Simulation summary

| Crystal | Space group | System | Theory | Result |
|---|---|---|---|---|
| triclinic Ni7PtSi8 | P-1 | 600 K | r²SCAN | frequency below which heat is carried in 100 nm grains (50%) 64 cm-1; frequency below which heat is carried in 100 nm grains (90%) 137 cm-1 |
| monoclinic SrSn3S4 | Pm | - | r2SCAN+rVV10 | isochoric specific heat at 298 K 0.331 J/(g K) |